First-principles data

formula & symmetry & functional & formation energy [eV per atom] \\
\hline
WMoN₄ & P6̄m2 & r²SCAN & -0.36 \\
LiOsO₂Cl₂ & I4̄m2 & r²SCAN & -1.29 \\